First-principles data

According to r2SCAN+U, monoclinic NaCu(SO4)F (space group C2/c) (remark: with a line 91% as strong at 1142 cm⁻¹) has a wavenumber of the most intense infrared absorption band of 1107 cm⁻¹.